Computed values

[RPBE] lithium tantalate (space group #161), LiNbO₃ structure, under uniaxial compressive stress along [0001] (remark: past the first instability in r2SCAN): compressive load per unit instantaneous area at 14% axial shortening = 29.8 GPa, compressive load per unit instantaneous area at 16% axial shortening = 34.6 GPa, compressive load per unit instantaneous area at 18% axial shortening = 39.3 GPa, compressive load per unit instantaneous area at 20% axial shortening = 44.1 GPa, compressive load per unit instantaneous area at 22% axial shortening = 48.4 GPa, compressive load per unit instantaneous area at 24% axial shortening = 52.9 GPa
[DFT (r2SCAN)] WSi2 (space group I4/mmm), C11b structure, in compression along [110], other stresses relaxed (remark: past the first instability in r2SCAN): compressive load per unit instantaneous area at 16% axial shortening = 99.9 GPa, compressive load per unit instantaneous area at 17.4% axial shortening = 101.3 GPa, compressive load per unit instantaneous area at 18% axial shortening = 101.6 GPa, compressive load per unit instantaneous area at 19% axial shortening = 99.0 GPa, compressive load per unit instantaneous area at 20% axial shortening = 89.4 GPa
[DFT (r2SCAN)] carbon (space group #227), compressed along the [110] axis, cell otherwise free to relax: compressive load per unit instantaneous area at 0.8% axial shortening = 9.84 GPa, compressive load per unit instantaneous area at 2% axial shortening = 25.5 GPa, compressive load per unit instantaneous area at 4% axial shortening = 54.3 GPa, compressive load per unit instantaneous area at 6% axial shortening = 86.8 GPa, compressive load per unit instantaneous area at 8% axial shortening = 123.0 GPa, compressive load per unit instantaneous area at 10% axial shortening = 163.6 GPa
[DFT (r2SCAN)] Mo (space group Im-3m), in compression along [111], other stresses relaxed (remark: past the first instability in r2SCAN): compressive load per unit instantaneous area at 24% axial shortening = 200.3 GPa, compressive load per unit instantaneous area at 26% axial shortening = 244.9 GPa, compressive load per unit instantaneous area at 28% axial shortening = 295.7 GPa, compressive load per unit instantaneous area at 30% axial shortening = 357.8 GPa
[DFT (r2SCAN)] Rh (space group Fm-3m), in compression along [111], other stresses relaxed (remark: run without spin, though a magnetic state lies lower at the highest stress; past the first instability in r2SCAN): compressive load per unit instantaneous area at 17% axial shortening = 69.6 GPa, compressive load per unit instantaneous area at 18% axial shortening = 54.0 GPa
[DFT (r2SCAN)] gallium arsenide (space group #216), compressed along the [110] axis, cell otherwise free to relax: compressive load per unit instantaneous area at 12% axial shortening = 19.9 GPa, compressive load per unit instantaneous area at 14% axial shortening = 23.9 GPa
[DFT (r2SCAN)] LiNbO3 (space group R3c), LiNbO3-type structure, in compression along [10-10], other stresses relaxed: compressive load per unit instantaneous area at 0.8% axial shortening = 1.43 GPa, compressive load per unit instantaneous area at 2% axial shortening = 3.81 GPa, compressive load per unit instantaneous area at 4% axial shortening = 7.99 GPa, compressive load per unit instantaneous area at 6% axial shortening = 12.5 GPa, compressive load per unit instantaneous area at 8% axial shortening = 17.4 GPa, compressive load per unit instantaneous area at 10% axial shortening = 22.4 GPa
[DFT (r2SCAN)] Ta (space group Im-3m), in compression along [110], other stresses relaxed: compressive load per unit instantaneous area at 0.8% axial shortening = 1.43 GPa, compressive load per unit instantaneous area at 2% axial shortening = 3.64 GPa, compressive load per unit instantaneous area at 4% axial shortening = 6.98 GPa, compressive load per unit instantaneous area at 6% axial shortening = 9.22 GPa, compressive load per unit instantaneous area at 8% axial shortening = 10.8 GPa, compressive load per unit instantaneous area at 10% axial shortening = 12.5 GPa
[DFT (PBEsol)] alumina (space group #167), corundum phase, [2-1-10] compression, transverse and shear stresses relaxed: compressive load per unit instantaneous area at 12% axial shortening = 41.1 GPa, compressive load per unit instantaneous area at 13% axial shortening = 41.7 GPa, compressive load per unit instantaneous area at 13.5% axial shortening = 41.0 GPa
[DFT (PBEsol)] AlN (space group P63mc), wurtzite structure, in compression along [2-1-10], other stresses relaxed: compressive load per unit instantaneous area at 0.8% axial shortening = 2.59 GPa, compressive load per unit instantaneous area at 2% axial shortening = 6.64 GPa, compressive load per unit instantaneous area at 4% axial shortening = 14.1 GPa, compressive load per unit instantaneous area at 6% axial shortening = 22.3 GPa, compressive load per unit instantaneous area at 8% axial shortening = 31.4 GPa, compressive load per unit instantaneous area at 10% axial shortening = 41.7 GPa
[DFT (r2SCAN)] aluminum (space group #225), compressed along the [100] axis, cell otherwise free to relax: compressive load per unit instantaneous area at 11.2% axial shortening = 9.40 GPa, compressive load per unit instantaneous area at 12% axial shortening = 9.27 GPa, compressive load per unit instantaneous area at 12.5% axial shortening = 8.99 GPa, compressive load per unit instantaneous area at 13% axial shortening = 8.52 GPa, compressive load per unit instantaneous area at 14% axial shortening = 7.22 GPa
[DFT (r2SCAN)] titanium disilicide (space group #70), C54 structure, axes b < a < c, in compression along [001], other stresses relaxed: compressive load per unit instantaneous area at 12% axial shortening = 66.0 GPa, compressive load per unit instantaneous area at 14% axial shortening = 77.4 GPa